Simulation summary

[mBJ] LiAlS4 (P21/c): calculated minimum direct gap minus fundamental gap with the modified Becke–Johnson potential = 0.00 eV